individual Rh atom on the (0001) surface of Ru | RPBE (remark: the same calculation in r2SCAN+rVV10 missed its lab check on metal adatoms) | Eb of the adatom relative to the free atom (negative = bound) -4.373 eV
single Ru adatom on the Cu(111) surface alloy with 25 at.% Pd in the outermost layer | RPBE (remark: the same calculation in r2SCAN+rVV10 missed its lab check on metal adatoms; the added element's arrangement is assumed) | Eb of the adatom relative to the free atom (negative = bound) -2.673 eV
single Au adatom on θ-TaN(0001), with a full layer of NH in the places of the next N | rev-vdW-DF2 (remark: the same calculation in r2SCAN+rVV10 missed its lab check on metal adatoms; an idealized termination) | Eb of the adatom relative to the free atom (negative = bound) -1.263 eV
single Ir adatom on H-terminated Si(111) (one H per surface Si atom) | rev-vdW-DF2 (remark: the same calculation in r2SCAN+rVV10 missed its lab check on metal adatoms; it lies within the top layers, so is no ordinary adatom) | Eb of the adatom relative to the free atom (negative = bound) -5.697 eV
lone Cu adatom on W(110) with 0.5 ML of O preadsorbed at threefold hollows in a (2×1) pattern | rev-vdW-DF2 (remark: the same calculation in r2SCAN+rVV10 missed its lab check on metal adatoms) | Eb of the adatom relative to the free atom (negative = bound) -2.861 eV
single adsorbed Mo atom on Mo(110) surface-alloyed with In to 25% of the top layer | r²SCAN+rVV10 (remark: this method missed its lab check on metal adatoms; the added element's arrangement is assumed) | Eb of the adatom relative to the free atom (negative = bound) -4.554 eV
isolated Ni adatom on NH-terminated TiN(111) (1 ML NH on the sites of the next N layer) | RPBE (remark: the same calculation in r2SCAN+rVV10 missed its lab check on metal adatoms; an idealized termination) | Eb of the adatom relative to the free atom (negative = bound) -2.317 eV
a single Ni adatom on Ni(111) under 1.5% of biaxial tension | r²SCAN+rVV10 (remark: this method missed its lab check on metal adatoms) | Eb of the adatom relative to the free atom (negative = bound) -3.602 eV
individual Mo atom on the (111) surface of Au | PBEsol (remark: the same calculation in r2SCAN+rVV10 missed its lab check on metal adatoms) | Eb of the adatom relative to the free atom (negative = bound) -2.915 eV
a single Ag adatom on one layer of pseudomorphic Ag on Pt(111) | PBEsol (remark: the same calculation in r2SCAN+rVV10 missed its lab check on metal adatoms; the added element's arrangement is assumed) | Eb of the adatom relative to the free atom (negative = bound) -2.486 eV
individual molybdenum adatom on the surface of monolayer 1T-HfS2 | PBEsol (remark: the same calculation in r2SCAN+rVV10 missed its lab check on metal adatoms) | Eb of the adatom relative to the free atom (negative = bound) -4.633 eV
single Zr adatom on one-layer MoS2 | PBEsol (remark: the same calculation in r2SCAN+rVV10 missed its lab check on metal adatoms; the adatom is metastable, as it's lower once it enters or rearranges the surface) | Eb of the adatom relative to the free atom (negative = bound) -3.685 eV
single Ru adatom on one-layer WS2 | PBEsol (remark: the same calculation in r2SCAN+rVV10 missed its lab check on metal adatoms) | Eb of the adatom relative to the free atom (negative = bound) -3.459 eV
individual Zr atom on the (0001) surface of Co | r²SCAN+rVV10 (remark: this method missed its lab check on metal adatoms) | Eb of the adatom relative to the free atom (negative = bound) -6.072 eV
a single Ta adatom on graphene | r²SCAN+rVV10 (remark: this method missed its lab check on metal adatoms) | Eb of the adatom relative to the free atom (negative = bound) -1.754 eV
individual Ni atom on the (0001) surface of Ti | r²SCAN+rVV10 (remark: this method missed its lab check on metal adatoms) | Eb of the adatom relative to the free atom (negative = bound) -4.484 eV
single Al adatom on Al(111) with 1.5% in-plane biaxial tension | RPBE (remark: the same calculation in r2SCAN+rVV10 missed its lab check on metal adatoms) | Eb of the adatom relative to the free atom (negative = bound) -2.539 eV
adsorbed Mo monomer on compressively strained Rh(111) (1.5%, biaxial) | PBEsol (remark: the same calculation in r2SCAN+rVV10 missed its lab check on metal adatoms) | Eb of the adatom relative to the free atom (negative = bound) -5.503 eV
single Cu adatom on the Ta(110) surface alloy with 25 at.% Zn in the outermost layer | RPBE (remark: the same calculation in r2SCAN+rVV10 missed its lab check on metal adatoms; the added element's arrangement is assumed) | Eb of the adatom relative to the free atom (negative = bound) -3.096 eV
lone H ad-atom directly on AlN(10-10), with no layer in between | HSE06+D3(BJ)//r²SCAN+rVV10 (remark: not checked against measurements) | Eb of the adatom relative to the free atom (negative = bound) -2.504 eV
single Mo atom adsorbed on the pristine β-Mo2N(001) surface | r²SCAN+rVV10 (remark: this method missed its lab check on metal adatoms; the adatom is metastable, as it's lower once it enters or rearranges the surface; the slab's magnetism may be an artefact) | Eb of the adatom relative to the free atom (negative = bound) -3.607 eV
a single Ge adatom on Ir(111) | RPBE (remark: not checked against measurements) | Eb of the adatom relative to the free atom (negative = bound) -4.532 eV
single Cl adatom on clean α-Al2O3(0001) | HSE06+D3(BJ)//r²SCAN+rVV10 (remark: not checked against measurements) | Eb of the adatom relative to the free atom (negative = bound) -1.157 eV